Simulation summary

We ran GGA-PBEsol on SnS2 (I-42d) and found that its maximum zone-centre phonon frequency ω_max of the modelled cell is 350.1 1/cm.
We ran PET-OMat-S (machine-learned potential) on AlBa2Ge4Ni3 (C222, #21) and found that its maximum zone-centre phonon frequency ω_max of the modelled cell is 298.9 1/cm.
When LaMgOScZr (Pmmm, #47) is calculated with MACE-MPA-0 (machine-learned potential), the maximum zone-centre phonon frequency ω_max of the modelled cell is 396.9 1/cm.
We ran GGA-PBEsol on BaGa2Se4 (Cccm) and found that its maximum zone-centre phonon frequency ω_max of the modelled cell is 283.2 1/cm.
When CrSe2 (Cmcm) is calculated with r2SCAN+rVV10, the maximum zone-centre phonon frequency ω_max of the modelled cell is 407.6 1/cm.
When Hg4Mg2S5Se (Cm, #8) is calculated with HSE, the maximum zone-centre phonon frequency ω_max of the modelled cell is 337.9 1/cm and the MgHg2S3–MgHg2Se3 mixing energy (Imm2 endmembers as reference) is 7.504 meV/atom.
When K3RbCl4F4 (Amm2) is calculated with HSE, the maximum zone-centre phonon frequency ω_max of the modelled cell is 491.8 1/cm and the RbClF–KClF mixing energy (I4/mmm endmembers as reference) is 3.946 meV/atom.
When AuCdCuSiTe4 (I-4, #82) is calculated with optB88-vdW, the maximum zone-centre phonon frequency ω_max of the modelled cell is 316.3 1/cm and the Cu2CdSiTe4–Au2CdSiTe4 mixing energy (I-42m endmembers as reference) is 0.192 meV/atom.
We ran MACE-MPA-0 (machine-learned potential) on BaAgSO (Pmmm) and found that its maximum zone-centre phonon frequency ω_max of the modelled cell is 372.0 1/cm.
When AsNbP2Ta2 (Cc, #9) is calculated with r²SCAN, the maximum zone-centre phonon frequency ω_max of the modelled cell is 401.6 1/cm and the Nb3AsP2–Ta3AsP2 mixing energy (Fdd2 endmembers as reference) is -1.349 meV/atom.
We ran GGA-PBEsol on ordered ZnSn0.5Ge0.5P2 (I-4, #82) and found that its maximum zone-centre phonon frequency ω_max of the modelled cell is 367.4 1/cm.
When ordered FrTlI1.5Br0.5 (Pm, #6) is calculated with r²SCAN, the maximum zone-centre phonon frequency ω_max of the modelled cell is 72.12 1/cm and the FrTlBr2–FrTlI2 mixing energy (R-3m endmembers as reference) is 4.991 meV/atom.
When ordered Si0.5Ge0.5C (P-4m2, #115) is calculated with r²SCAN, the maximum zone-centre phonon frequency ω_max of the modelled cell is 807.0 1/cm and the SiC–GeC mixing energy (F-43m endmembers as reference) is 7.457 meV/atom.
We ran r²SCAN on CdHg3SSeTe2 (Amm2) and found that its maximum zone-centre phonon frequency ω_max of the modelled cell is 225.1 1/cm and its Hg4SSeTe2–Cd4SSeTe2 mixing energy (Amm2 endmembers as reference) is -1.534 meV/atom.
When ordered TaPTe0.5Se0.5 (C2, #5) is calculated with PET-MAD-S 1.6 (machine-learned potential), the maximum zone-centre phonon frequency ω_max of the modelled cell is 355.6 1/cm and the TaPSe–TaPTe mixing energy (Immm endmembers as reference) is 24.73 meV/atom.
When ordered CuIn0.5Al0.5Se2 (I-4, #82) is calculated with PET-MAD-S 1.6 (machine-learned potential), the maximum zone-centre phonon frequency ω_max of the modelled cell is 337.5 1/cm.
When lead(II) fluoride (Fm-3m, #225) is calculated with PBEsol0, the maximum zone-centre phonon frequency ω_max of the modelled cell is 338.3 1/cm.
When As2Au3H3La3Sb (R3, #146) is calculated with HSE, the maximum zone-centre phonon frequency ω_max of the modelled cell is 1315 1/cm and the LaAuAsH–LaAuSbH mixing energy (P3m1 endmembers as reference) is 3.042 meV/atom.
We ran r2SCAN+D3(BJ) on barium antimonate (C2/m, #12) and found that its maximum zone-centre phonon frequency ω_max of the modelled cell is 784.3 1/cm.
We ran PET-OMat-S (machine-learned potential) on LaNi2P2 (I4/mmm, #139) and found that its maximum zone-centre phonon frequency ω_max of the modelled cell is 348.7 1/cm.
We ran rev-vdW-DF2 on tungsten(VI) oxide (P4/nmm, #129) (under biaxial strain of -3.6% in the (100) plane, other dimensions fixed) and found that its maximum zone-centre phonon frequency ω_max of the modelled cell is 1137 1/cm, its strain energy per atom is 48.72 meV/atom and its direction-averaged in-plane stress σip (positive for tension) is -17.32 GPa.
We ran PET-MAD-S 1.6 (machine-learned potential) on Bi2In6SbSeTe2 (Cm, #8) and found that its maximum zone-centre phonon frequency ω_max of the modelled cell is 136.9 1/cm.
When NbRh2Al3 (P4/mmm) is calculated with PET-OMat-S (machine-learned potential), the maximum zone-centre phonon frequency ω_max of the modelled cell is 372.9 1/cm.
When IrO8W3 (Immm, #71) is calculated with r²SCAN (remark: doubtful: the cells may differ in a second way, such as a distortion that only some of them made, so their differences needn't come from the stated change), the maximum zone-centre phonon frequency ω_max of the modelled cell is 900.0 1/cm.